Calculated properties

formula & system & theory & remark & Si 2p XPS chemical shift from the mean binding energy inside the defect-free silicon [eV] & Si 2p core-level shift in the initial-state approximation, relative to the average for atoms inside the silicon in the absence of the defect [eV] & Si 2p BE shift due to core-hole screening, relative to the mean line inside the Si in the absence of the defect [eV] \\
\hline
SiO$_2$ film on the Si(001) substrate in model 3 & Si atom (bonded to 3 Si at 2.35 to 2.50 Å; 2.1 Å from the defect's centre; 3.7 Å into the Si from the interface) at a Si vacancy (charge 0; 4.8 Å into the Si from the interface) in a stack & PBEsol ΔSCF on HSE06 geometries & atoms' shifts narrowly missed their lab check; one small model of the interface; the frozen core made Si's shifts 12% too large in test molecules & 0.15 & 0.53 & -0.38 \\